First-principles data

We ran PBEsol on r2SCAN+rVV10 geometries on a (110) superlattice of perovskite SrTiO3 and SrZrO3 (3 and 1 cation planes in turn, stress-free, space group P21, pseudocubic axes a ≤ b) (remark: not checked against measurements) and found that its mean Born effective charge of Sr along a is 2.48 e, its mean Born effective charge of Sr along b is 2.60 e, its mean Born effective charge of Sr along c is 2.53 e, its mean Born effective charge of Ti along a is 6.68 e, its mean Born effective charge of Ti along b is 6.72 e and its mean Born effective charge of Ti along c is 5.94 e.